crystal & theory & remark & bond cleavage energy at 0 K [eV] \\
\hline
splitting of a free MoClBr molecule into neutral MoCl and Br fragments & CCSD(T)//ωB97X-D3(BJ) & not checked against measurements & 3.31 \\
the gas-phase dissociation SiHCl2I → SiHClI + Cl & ωB97M-V//ωB97X-D3(BJ) & not checked against measurements & 4.66 \\
splitting of a free SFCl molecule into neutral SF and Cl fragments & ωB97M-V//ωB97X-D3(BJ) & not checked against measurements & 2.85 \\
removal of OH from gaseous P(OH)$_{2}$ to leave P(OH) & CCSD(T)//ωB97X-D3(BJ) & not checked against measurements & 4.03 \\
removal of NH$_{2}$ from gaseous MoF$_{3}$(NH$_{2}$) to leave MoF$_{3}$ & ωB97M-V//ωB97X-D3(BJ) & not checked against measurements & 2.87 \\
the gas-phase dissociation IrO2F → IrO2 + F & B2GP-PLYP-D3(BJ)//ωB97X-D3(BJ) & not checked against measurements & 4.13 \\
removal of OH from gaseous Cr(OH)$_{2}$ to leave Cr(OH) & B2GP-PLYP-D3(BJ)//ωB97X-D3(BJ) & not checked against measurements & 4.18 \\
gas-phase dissociation InMe2(OMe) → InMe(OMe) + CH3 & ωB97M-V//ωB97X-D3(BJ) & not checked against measurements & 2.67 \\
the gas-phase dissociation Re(OH) → Re + OH & r²SCAN-D4//ωB97X-D3(BJ) & not checked against measurements; includes a large, rough spin-orbit shift & 3.80 \\
splitting of a free ReO$_{2}$Cl molecule into neutral ReO$_{2}$ and Cl fragments & r²SCAN-D4//ωB97X-D3(BJ) & not checked against measurements & 4.80 \\
the gas-phase dissociation GaH2(SiMe3) → GaH2 + SiMe3 & ωB97M-V//ωB97X-D3(BJ) & not checked against measurements & 2.98 \\
removal of CO from gaseous MoH(CO)$_{5}$ to leave MoH(CO)$_{4}$ & B2GP-PLYP-D3(BJ)//ωB97X-D3(BJ) & not checked against measurements & 1.53 \\